Computed values

r2SCAN gives YReMn [Imma, orthorhombic] a maximum magnetic moment on an individual atom of 3.26 μB, a saturation magnetisation μ_0M_s of 0.00 T, a magnitude of the spin polarization at the Fermi level of 0.0 % and a min(E_non-FM) − EFM of -223 meV per magnetic atom.

r2SCAN+rVV10 gives PtI3Cl [P-1] an atomic volume of 33 Å3/atom.